Simulation summary

RPBE//r²SCAN+rVV10 run on Si(100)-(2×1), with one Cl on each dimer atom, after replacing 6.8 Cl per nm² by F, removal of one surface atom as SiF4(g), 1.18 nm² cell (remark: not checked against measurements; an upper bound) finished: removal energy (at the easiest site found, with any ligands taken from the surface) = 3.32 eV